DFT results

Crystal, System, Theory, Remark, Quadrupole coupling C_Q of ¹¹⁵In [MHz]
amorphous InGaZnO4 of low density (4.75 g/cm³), "In atom (bonded to 5 O; to 6 O without the defect; 2.62 Å from the defect) at an O vacancy holding one H (charge -1; as H on metal; the missing O was bonded to 2 In, 1 Ga and 1 Zn; nearest metals Ga at 1.7 Å, Zn at 2.6 Å, In at 2.6 Å, In at 3.0 Å and Zn at 3.4 Å)", HSE06 on r²SCAN geometries, "such values missed their lab check, which had only other elements; a learned potential made the glass; it may ionize in a larger cell; metals trap two of the electrons, and in HSE06 such forms are almost never as stable as charge +1; includes a lasting rearrangement of the glass", 265